Computed values

We ran HSE06 on the (11-20) Pd2NiGe4 surface (R-3m) (7.7 Å film) (remark: doubtful: it includes the strain energy of another functional's geometry) and found that its surface energy is 0.97 J m-2.
When the (100) BeZn3S4 surface (I-42m) (13.1 Å film) is calculated with r2SCAN+rVV10, the surface energy is 1.64 J m-2.
When the (010) surface of BeHg5Te6 (Cm) (6.7 Å film) is calculated with SCAN (remark: doubtful: it includes the strain energy of another functional's geometry), the surface energy is 0.16 J m-2.
We ran HSE06 on the (11-20) Ga2Al2NP3 surface (P3m1) (5.5 Å film) (remark: doubtful: it includes the strain energy of another functional's geometry) and found that its surface energy is 0.66 J m-2.
When the (001) Ti4VN4 surface (I4/m) (8.4 Å film) is calculated with SevenNet-l3i5 (machine-learned potential), the surface energy is 1.75 J m-2.
We ran PET-OMAD-S (machine-learned potential) on the (10-10) Hf3N surface (R-3c) (8.0 Å film) and found that its surface energy is 2.23 J m-2.
When the (110) ScRhCoIn surface (F-43m) (6.6 Å film) is calculated with r2SCAN+rVV10, the surface energy is 1.97 J m-2.
When the (100) SrPt2ZnGe surface (I-4m2) (10.8 Å film) is calculated with r²SCAN, the surface energy is 1.02 J m-2.
When the (100) Cu3Sn surface (I4/mmm) (7.7 Å film) is calculated with PET-MAD-S 1.6 (machine-learned potential), the surface energy is 1.15 J m-2.
When the (110) L21 GdCu2In surface (9.3 Å film) is calculated with r²SCAN (remark: doubtful: it includes the strain energy of another functional's geometry), the surface energy is 1.23 J m-2.
We ran HSE06 on the (010) SrAgCrTe3 surface (P2_1/m) (8.4 Å film) (remark: doubtful: it includes the strain energy of another functional's geometry) and found that its surface energy is 0.48 J m-2.
When the (001) Ca3Ir2Zn3 surface (Cmcm) (7.4 Å film) is calculated with r2SCAN+SOC (remark: doubtful: it includes the strain energy of another functional's geometry), the surface energy is 0.89 J m-2.
We ran r²SCAN on the (100) CaRh2GaGe surface (I4mm) (4.2 Å film) and found that its surface energy is 1.52 J m-2.
When the (100) YGeS surface (I4/mmm) (3.7 Å film) is calculated with HISS (remark: doubtful: it includes the strain energy of another functional's geometry), the surface energy is 0.84 J m-2.
We ran PET-OMat-S (machine-learned potential) on the (110) surface of Ir4CoAl5 (P4/mmm) (8.4 Å film) and found that its surface energy is 1.92 J m-2.
When the (010) surface of Sc3Ag2Ga4 (C2/m) (8.8 Å film) is calculated with SevenNet-l3i5 (machine-learned potential), the surface energy is 1.05 J m-2.
We ran HSE12s+SOC on the (11-20) surface of HfTaB4 (P6/mmm) (9.3 Å film) (remark: doubtful: it includes the strain energy of another functional's geometry) and found that its surface energy is 2.93 J m-2.
We ran PET-OMat-S (machine-learned potential) on the (100) Ca2Ir2Ni surface (Immm) (6.5 Å film) and found that its surface energy is 1.20 J m-2.
We ran r2SCAN+D3(BJ)-ATM on the (110) Sc5Ru4In surface (P4/mmm) (9.1 Å film) and found that its surface energy is 2.05 J m-2.
When the (001) surface of Np (Pnma) (8.3 Å film) is calculated with LDA+SOC, the surface energy is 2.98 J m-2.
We ran HSE06 on the (0001) surface of Pt3In (P63/mmc) (4.6 Å film) (remark: doubtful: it includes the strain energy of another functional's geometry) and found that its surface energy is 1.43 J m-2.
When the (010) AgGaO2 surface (Pna2_1) (10.6 Å film) is calculated with HSE06, the surface energy is 1.05 J m-2.
When the (100) Ti2NbZn surface (I4/mmm) (7.9 Å film) is calculated with HSE06 (remark: doubtful: it includes the strain energy of another functional's geometry), the surface energy is 1.98 J m-2.
When the (001) Sc2Ti2Sn2N surface (I4/mmm) (7.4 Å film) is calculated with MACE-MPA-0 (machine-learned potential), the surface energy is 0.66 J m-2.